| Crystal | Functional | Density of states within about 0.2 eV of the Fermi level [states/eV per atom] | Mean Fermi velocity [10⁵ m/s] |
|---|---|---|---|
| theta-Ga2Cu | DFT-r2SCAN | 0.244 | 11.12 |